Calculated properties

SevenNet-0 (machine-learned potential) gives Mn2Ti [P63/mmc] (biaxially strained by +2% in the (0001) plane) an elastic strain energy of 6.423 meV atom⁻¹ and an average in-plane normal stress (+ tensile, − compressive) of 3.982 GPa.

SevenNet-l3i5 (machine-learned potential) predicts that CdHgSr4Ge2 [R-3m] (biaxially strained by -2% in the (11-20) plane) has an elastic strain energy of 4.297 meV atom⁻¹ and an average in-plane normal stress (+ tensile, − compressive) of -1.203 GPa.

r²SCAN predicts that La2YAl3O9 [P4/mmm] (+1.5% biaxial strain in the (001) plane) has an elastic strain energy of 5.914 meV atom⁻¹ and an average in-plane normal stress (+ tensile, − compressive) of 5.806 GPa.

rigid-ion Morse (force field) predicts that SnGe2SiO8 [Pmmm] (-1% uniaxial strain along [010]) has an elastic strain energy of 1.207 meV atom⁻¹ and a longitudinal stress in uniaxial tension (+) or compression (−) of -4.004 GPa.

PET-MAD-S 1.6 (machine-learned potential) predicts that LuInGa2O6 [R3] (+1.6% biaxial strain in the (0001) plane, other dimensions held) has an elastic strain energy of 8.427 meV atom⁻¹ and an average in-plane normal stress (+ tensile, − compressive) of 7.198 GPa.

r2SCAN+D3(BJ) gives CuPt-ordered Ga2PAs (under uniaxial strain of +3% in the [0001] direction) an elastic strain energy of 9.153 meV atom⁻¹ and a longitudinal stress in uniaxial tension (+) or compression (−) of 4.577 GPa.

CHGNet 0.3.0 (machine-learned potential) gives GaMg2AgSe4 [Pmn21] (biaxially strained by +2.4% in the (010) plane) an elastic strain energy of 3.824 meV atom⁻¹ and an average in-plane normal stress (+ tensile, − compressive) of 1.040 GPa.

PBE predicts that ScInN2 [P4/mmm] (+2.4% uniaxial strain along [110]) has an elastic strain energy of 4.549 meV atom⁻¹ and a longitudinal stress in uniaxial tension (+) or compression (−) of 4.995 GPa.